* W-for-Ni substitution at the (011) twin interface in MnP-type NiSi, Γ = 1/0.66 atoms/nm²: PBEsol (remark: not checked against measurements) Rice-Wang change in the work of separation per solute atom (negative if embrittling) (solute at its most stable site on either fracture surface) -0.07 eV
* Mg at the Σ27 (115)[1-10] symmetric tilt grain boundary in fcc Cu, one solute atom per 1.00 nm²: RPBE (remark: only its sign in r2SCAN was checked against measurements) Rice-Wang change in the work of separation per solute atom (negative if embrittling) (solute at its most stable site on either fracture surface) -0.10 eV
* C substituting for Si at the coincidence interface of tetragonal MoSi2(110) with Ru(0001), one solute atom per 1.24 nm², matched at 7:19 surface cells, rotated by 4.2°, Ru strained by 1.6% and 1.3%: r2SCAN (remark: this method missed its lab check; an idealized interface, with no sites tried inside the Ru; the conductor would break within itself first) Rice-Wang change in the work of separation per solute atom (negative if embrittling) (solute on the Ru fracture surface) -1.30 eV, change in the work of separation per area (solute on the Ru fracture surface) -0.17 J/m²
* C at a Σ = 13 (510)[001] symmetric tilt GB in body-centred cubic W, Γ = 1/0.77 atoms/nm²: RPBE (remark: only its sign in r2SCAN was checked against measurements; the fracture surfaces are metastable) Rice-Wang change in the work of separation per solute atom (negative if embrittling) (solute at its most stable site on either fracture surface) -0.66 eV
* Ge at the coincidence interface of Mo(110) with Ru(0001), one solute atom per 1.05 nm², matched at 15:16 surface cells, rotated by 24.7°, Ru strained by 3% and 0.9%: PBEsol (remark: the same calculation in r2SCAN missed its lab check; an idealized interface, with no sites tried inside the Ru) Rice-Wang change in the work of separation per solute atom (negative if embrittling) (solute on the Mo fracture surface) -1.01 eV
* Co solute at the CSL-matched Rh(111)‖Ti(0001) interface, solute coverage 1 atom per 1.00 nm², 16:13 coincidence cell, 13.9° rotation, Ti strained 1.6% and 1.6%: RPBE (remark: the same calculation in r2SCAN missed its lab check; an idealized interface, with no sites tried inside the Ti; a lower structure may exist; the conductor would break within itself first) Rice-Wang change in the work of separation per solute atom (negative if embrittling) (solute on the Rh fracture surface) -0.12 eV
* Na at the Σ5 (210)[001] symmetric tilt grain boundary in bcc Mo, one solute atom per 0.89 nm²: RPBE (remark: only its sign in r2SCAN was checked against measurements) Rice-Wang change in the work of separation per solute atom (negative if embrittling) (solute at its most stable site on either fracture surface) -3.27 eV
* Si solute at the CSL-matched Cu(111)‖Ti(0001) interface, solute coverage 1 atom per 0.66 nm², 4:3 coincidence cell, 30° rotation, Ti strained -0.6% and -0.6%: r2SCAN (remark: this method missed its lab check; an idealized interface, with no sites tried inside the Ti; the conductor would break within itself first) Rice-Wang change in the work of separation per solute atom (negative if embrittling) (solute on the Ti fracture surface) 0.45 eV, change in the work of separation per area (solute on the Ti fracture surface) 0.11 J/m²
* interstitial H at the coincidence interface of tetragonal MoSi2(110) with Ti(0001), one solute atom per 0.71 nm², matched at 4:9 surface cells, rotated by 0.1°, Ti strained by 2.8% and 2.5%: r2SCAN (remark: this method missed its lab check; an idealized interface, with no sites tried inside the Ti; the conductor would break within itself first) Rice-Wang change in the work of separation per solute atom (negative if embrittling) (solute on the Ti fracture surface) -0.44 eV, change in the work of separation per area (solute on the Ti fracture surface) -0.10 J/m²
* Sn substituting for Si at the (211) twin boundary in C11b WSi2, one solute atom per 0.85 nm²: PBEsol (remark: not checked against measurements) Rice-Wang change in the work of separation per solute atom (negative if embrittling) (solute left where the cleavage finds it) -0.45 eV
* interstitial B at the coincidence interface of B20 CoSi(001) with Ta-terminated WC-type TaN(0001), 1.54 nm² of interface per solute atom, surface cell ratio 8:21, relative rotation 0°, residual TaN strain -0.5% / -1.5%: r2SCAN (remark: this method missed its lab check; an idealized interface, with no sites tried inside the TaN; r2SCAN probably overstates its magnetism; the host has moments that may be an artifact; the interface was relaxed in a higher electronic state; the conductor would break within itself first) Rice-Wang change in the work of separation per solute atom (negative if embrittling) (solute on the TaN fracture surface) -0.09 eV, change in the work of separation per area (solute on the TaN fracture surface) -0.01 J/m²
* Mn substituting for Ti at the coincidence interface of C54 TiSi2(001) with Si-terminated 3C-SiC(111), one solute in every 0.59 nm², 3:7 surface cells coincident, 10.7° twist, SiC lattice strained by 1.6% and 1%, axes ordered from a (shortest) to c (longest): PBEsol (remark: the same calculation in r2SCAN missed its lab check; an idealized interface, with no sites tried inside the SiC) Rice-Wang change in the work of separation per solute atom (negative if embrittling) (solute on the TiSi2 fracture surface) 0.45 eV
* P substituting for Cu at the coincidence interface of Al-terminated θ-CuAl2(001) with Ti(0001), one solute atom per 1.08 nm², matched at 3:15 surface cells, rotated by 15°, Ti strained by 0.1% and -3.6%: r2SCAN (remark: this method missed its lab check; an idealized interface, with no sites tried inside the Ti; the partner has distorted; the host has moments that may be an artifact; the interface was relaxed in a higher electronic state; the conductor would break within itself first; the fracture surfaces are metastable) Rice-Wang change in the work of separation per solute atom (negative if embrittling) (solute on the Ti fracture surface) -0.44 eV, change in the work of separation per area (solute on the Ti fracture surface) -0.07 J/m²
* interstitial B at the coincidence interface of Si-terminated CoSi2(111) with bcc Ta(110), solute coverage 1 atom per 1.22 nm², 5:8 coincidence cell, 24.7° rotation, Ta strained 0.5% and -1.5%: r2SCAN (remark: this method missed its lab check; an idealized interface, with no sites tried inside the Ta; it's nearly two separate defects in one place; on the faces it's nearly two separate defects; the conductor would break within itself first) Rice-Wang change in the work of separation per solute atom (negative if embrittling) (solute on the CoSi2 fracture surface) -0.09 eV, change in the work of separation per area (solute on the CoSi2 fracture surface) -0.01 J/m²
* Zr substituting for Cu at the (101)[010] symmetric tilt grain boundary in θ-CuAl2, one solute atom per 0.92 nm²: PBEsol (remark: not checked against measurements; a lower structure of the clean boundary exists; a lower, rearranged form isn't counted; may depend strongly on the coverage) Rice-Wang change in the work of separation per solute atom (negative if embrittling) (solute at its most stable site on either fracture surface) -0.49 eV
* Hf at the Σ7 (21-30)[0001] symmetric tilt grain boundary in hcp Ru, one solute atom per 0.61 nm²: r2SCAN (remark: only its sign was checked against measurements; the host has moments that may be an artifact) Rice-Wang change in the work of separation per solute atom (negative if embrittling) (solute left where the cleavage finds it) 0.66 eV, change in the work of separation per area (solute left where the cleavage finds it) 0.17 J/m²